First-principles data

InGaZnO4 (amorphous, low density, 4.75 g/cm³), O atom (bonded to 2 In and 1 Ga at 1.83 to 2.14 Å), pristine, quenched model 6 by HSE06 on r²SCAN geometries (remark: such values missed their lab check; a learned potential made the glass) → ¹⁷O QCC (C_Q) 5.79 MHz